Calculated properties

* MgS in P4, interstitial Cu: DFT (r2SCAN) Cu–host binding energy for a single guest atom -1.16 eV, V(host + one Cu atom) − V(host) -5.1 Å3, change in total magnetic moment of the cell on adding one Cu atom 1 μ_B
* pyrochlore Gd2O7Pb2, Cu interstitial defect: DFT (r2SCAN) (remark: may include the filling of a band) Cu–host binding energy for a single guest atom -2.38 eV